DFT results

Within PBEsol, rock-salt AgBr in Fm-3m (-1% biaxial strain in the (111) plane) is found to have a lowest optical phonon at the zone centre (negative if imaginary) of 86.97 cm⁻¹.

In3GaN4 in R3m was studied in PBEsol, where its lowest optical phonon at the zone centre (negative if imaginary) equals 61.17 cm⁻¹.